DFT results

Within SCAN+rVV10, rhombohedral ordered Mg0.5Zn0.5Se (space group No. 166) ((10-10) biaxial strain, ε∥ = -3.6%, ε⊥ = 0) is found to have a computed lowest direct band-gap energy E_dir of 1.124 eV.